First-principles data

## KAlMo2O8 (No. 164)
NEVPT2 results
E(⁴T_2) of Cr³⁺: 2.07 eV
Cr³⁺ ⁴T1(F) band energy: 3.09 eV

## H|Ge1Si1|H at −2.8% strain with 16.5×10¹² holes per cm²
VASP (PBE, rigid bands) results
Stark shift of E_g: 62 meV